* SnGeSb4Te6Se2, sheet: DFT-PBE (remark: doubtful: it includes the strain energy of another functional's geometry) energy of mixing from SnGeSb4Te8 and SnGeSb4Se8 as such sheets 12.00 meV/atom